Al₃LaMg₄ (space group P4/mmm) | r2SCAN meta-GGA | E_form: -0.15 eV atom⁻¹